Simulation summary

* orthorhombic La2RhIrGe4 [Amm2, no. 38]: r²SCAN N(EF) 0.45 per eV per atom
* monoclinic Ni5Pt2Cu2 [C2/m, no. 12]: r²SCAN volume 11.9 Å³/atom